First-principles data

1. clean GaAs(110) surface, reaction Te(C2H5)2(g) → TeC2H5* + C2H5* (dissociative adsorption; TeC2H5 goes to the Ga atom and C2H5 to the As atom) at two bonded surface atoms (bare Ga and bare As), 1.35 nm² cell: r²SCAN+rVV10 Te–Ga distance for the bond formed in the reaction, in the product 2.58 angstrom, C–As distance for the bond formed in the reaction, in the product 1.99 angstrom